{"compound": "C", "space_group": "Fd-3m", "system": "Al on C's site next to a vacancy of C, net spin 0 μB at charge +1 and 1 μB at charge 0", "method": "HSE06 + one-dimensional multiphonon theory", "remark": "from an extrapolated curve; other routes probably dominate; such values missed their lab check badly, and real capture can be far faster", "direct multiphonon hole capture cross-section at 300 K, charge state 0 [cm²]": 6.6e-17, "direct multiphonon hole capture cross-section at 150 K, charge state 0 [cm²]": 7.6e-17, "direct multiphonon hole capture cross-section at 450 K, charge state 0 [cm²]": 7.9e-17, "hole trapping coefficient at 300 K via direct multiphonon emission, trap charge state 0 prior to capture [cm³/s]": 9.8e-10, "local Arrhenius activation energy of the cross-section for capturing a hole at charge 0, near 300 K [eV]": 0.00}
{"compound": "4H-SiC", "space_group": "P63mc", "system": "vacancy of Si next to interstitial F, on the quasi-cubic site of Si, net spin 1 μB at charge -2 and 0 μB at charge -3", "method": "HSE06 + one-dimensional multiphonon theory", "remark": "such values missed their lab check badly, and real capture can be far faster", "electron trapping cross-section at 300 K, direct multiphonon mechanism, trap charge -2 before capture [cm²]": 2e-19, "electron trapping cross-section at 150 K, direct multiphonon mechanism, trap charge -2 before capture [cm²]": 1.8e-20, "electron trapping cross-section at 450 K, direct multiphonon mechanism, trap charge -2 before capture [cm²]": 5.7e-19, "C_n (300 K, direct multiphonon capture, defect charge q = -2 before capture) [cm³/s]": 3.9e-12, "local Arrhenius activation energy of the electron-capture cross-section σ_n at about 300 K, trap charge -2 before capture [eV]": 0.08}
{"compound": "beta-Si3N4", "space_group": "P63/m", "system": "B on Si's site next to C on Si's site, net spin 0 μB at charge -1 and 1 μB at charge -2", "method": "r2SCAN + one-dimensional multiphonon theory with HSE06 coupling", "remark": "the pair isn't bound at some charges; from an extrapolated curve; such values missed their lab check badly, and real capture can be far faster", "electron trapping cross-section at 300 K, direct multiphonon mechanism, trap charge -1 before capture [cm²]": 1e-19}
{"compound": "monoclinic Ga2O3", "system": "Pd_Ga, Ga sublattice position coordinated by 6 O atoms, mean separation 2.00 Å, total spin magnetization 1 μB (charge state 0), 2 μB (charge state -1)", "method": "HSE06 + one-dimensional multiphonon theory", "remark": "the host also self-traps holes; from an extrapolated curve; other routes probably dominate; such values missed their lab check badly, and real capture can be far faster", "direct multiphonon hole capture cross-section at 300 K, charge state -1 [cm²]": 5.1e-22, "direct multiphonon hole capture cross-section at 150 K, charge state -1 [cm²]": 7.5e-23, "direct multiphonon hole capture cross-section at 450 K, charge state -1 [cm²]": 6.3e-21, "hole trapping coefficient at 300 K via direct multiphonon emission, trap charge state -1 prior to capture [cm³/s]": 3.1e-15, "local Arrhenius activation energy of the cross-section for capturing a hole at charge -1, near 300 K [eV]": 0.13}
{"compound": "HfSiO4", "space_group": "I4_1/amd", "system": "Cu_Hf, total magnetic moment 2 μB for q = -1 and 1 μB for q = -2", "method": "HSE06 + one-dimensional multiphonon theory", "remark": "the carrier changes its orbital on the way; from an extrapolated curve; other routes probably dominate; such values missed their lab check badly, and real capture can be far faster", "direct multiphonon hole capture cross-section at 300 K, charge state -2 [cm²]": 8e-19, "direct multiphonon hole capture cross-section at 150 K, charge state -2 [cm²]": 1.3e-18, "direct multiphonon hole capture cross-section at 450 K, charge state -2 [cm²]": 5.7e-19, "hole trapping coefficient at 300 K via direct multiphonon emission, trap charge state -2 prior to capture [cm³/s]": 4.9e-12, "local Arrhenius activation energy of the cross-section for capturing a hole at charge -2, near 300 K [eV]": -0.02}
{"compound": "InGaZnO4", "space_group": "P2/m", "system": "Si_Ga-N_O associate, cation-ordered cell, O site with 2 Ga + 2 Zn neighbours and average bond length 2.03 Å, M = 1 μB at charge +1, M = 0 μB at charge 0", "method": "r2SCAN + one-dimensional multiphonon theory with HSE06 coupling", "remark": "near or past the s-wave limit, so it only shows fast capture; such values missed their lab check badly, and real capture can be far faster", "direct multiphonon hole capture cross-section at 300 K, charge state 0 [cm²]": 2.9e-14}
{"compound": "MgO", "space_group": "Fm-3m", "system": "C_O, total magnetic moment 2 μB for q = 0 and 1 μB for q = -1", "method": "r2SCAN + one-dimensional multiphonon theory with HSE06 coupling", "remark": "from an extrapolated curve; other routes probably dominate; such values missed their lab check badly, and real capture can be far faster", "electron trapping cross-section at 300 K, direct multiphonon mechanism, trap charge 0 before capture [cm²]": 1.8e-24, "direct multiphonon hole capture cross-section at 300 K, charge state -1 [cm²]": 2e-20}
{"compound": "baddeleyite-type HfO2", "system": "Ti_Hf-F_O associate, O sublattice position coordinated by 3 Hf atoms, mean separation 2.08 Å, total spin magnetization 1 μB (charge state 0), 2 μB (charge state -1)", "method": "DD-r2SCAN + one-dimensional multiphonon theory with HSE06 coupling", "remark": "from an extrapolated curve; such values missed their lab check badly, and real capture can be far faster", "electron trapping cross-section at 300 K, direct multiphonon mechanism, trap charge 0 before capture [cm²]": 1.1e-14}
{"compound": "α-Al2O3", "space_group": "R-3c", "system": "Sc_Al, total magnetic moment 1 μB for q = +1 and 0 μB for q = 0", "method": "HISS + one-dimensional multiphonon theory with HSE06 coupling", "remark": "from an extrapolated curve; such values missed their lab check badly, and real capture can be far faster", "direct multiphonon hole capture cross-section at 300 K, charge state 0 [cm²]": 1.7e-17}
{"compound": "wurtzite GaN", "space_group": "P6_3mc", "system": "S_N-F_N associate, total magnetic moment 1 μB for q = +2 and 0 μB for q = +1", "method": "HISS + one-dimensional multiphonon theory with HSE06 coupling", "remark": "one charge is never the lowest (negative U); the pair isn't bound at some charges; such values missed their lab check badly, and real capture can be far faster", "direct multiphonon hole capture cross-section at 300 K, charge state +1 [cm²]": 2.1e-19}
{"compound": "wurtzite ZnO", "system": "v_O-In_Zn associate, μ_tot(q = +3) = 0 μB, μ_tot(q = +2) = 1 μB, q = +3 in a metastable atomic configuration", "method": "r2SCAN + one-dimensional multiphonon theory with HSE06 coupling", "remark": "one charge is never the lowest (negative U); the pair isn't bound at some charges; one charge would lose its carrier to a band; from an extrapolated curve; near or past the s-wave limit, so it only shows fast capture; such values missed their lab check badly, and real capture can be far faster", "electron trapping cross-section at 300 K, direct multiphonon mechanism, trap charge +3 before capture [cm²]": 5.8e-13}
{"compound": "rutile SnO2", "space_group": "P42/mnm", "system": "Cd on Sn's site, net spin 2 μB at charge 0 and 1 μB at charge -1", "method": "DD-r2SCAN + one-dimensional multiphonon theory with HSE06 coupling", "remark": "other routes probably dominate; depends on where the coupling is taken; such values missed their lab check badly, and real capture can be far faster", "direct multiphonon hole capture cross-section at 300 K, charge state -1 [cm²]": 2.6e-20}